Simulation summary

Bi2BaKO6 in Fm-3m by r2SCAN => volume 15.6 Å³/atom
BrF5 (bromine(V) fluoride) in Cmc21 by r2SCAN+rVV10 => net moment 0.00 μB/atom
LaTlSe3 in P21/m by r2SCAN+rVV10 => density 6.60 g/cm³, cohesive energy 4.26 eV/atom
Hg2GeO4 in Fddd by r2SCAN => energy of formation -1.01 eV/atom
VBa2N3 in Cmce by r2SCAN+rVV10 (remark: without LO-TO splitting) => top optical phonon 919 cm-1
YLuBr3Cl3 in R3 by r2SCAN+rVV10 => net moment 0.00 μB/atom
LiMgGa in Cmcm by r2SCAN => energy of formation -0.21 eV/atom
In3AsTe2Br2 in P3m1 by r2SCAN => density 4.85 g/cm³, energy above competing phases 20 meV/atom, cohesive energy 2.78 eV/atom
InTiO(PO4) in Pna21 by r2SCAN+rVV10 with independent particles and HSE06's gap => absorption coefficient at 589 nm 0.00 per μm
BaGa12O19 (barium hexagallate) in P63mc by r2SCAN, for one domain at 0 K => size of the longitudinal piezoelectric coefficient d along c 4.2 pC/N
TlC2O2 in C2/m by r2SCAN => computed band gap 2.01 eV
Zn2NH2F3 in P21/m by r2SCAN, of the electrons alone, at long wavelengths => birefringence 0.111, refractive index 1.575
CuGeP2 in P-4m2 by r2SCAN+rVV10 => density 4.49 g/cm³, energy above competing phases 41 meV/atom, cohesive energy 3.92 eV/atom, states at Fermi level 0.33 per eV per atom
ZrNaKTe3 in P21 by r2SCAN+rVV10 => energy of formation -1.10 eV/atom
TiGeSi in Cmcm by linear response in r2SCAN => electron-phonon coupling λ 0.18
Cu2Li3Na2Ge2 in P-3m1, wavelength: 633, thickness: 10 by PBE => chroma C* 6, share of sunlight that a flat surface absorbs 46 %, transmittance of daylight through a film 10 nm thick 39 %, width of the hyperbolic range of photon energy 0.29 eV, contrast of the reflectance between polarisations at 633 nm 18 points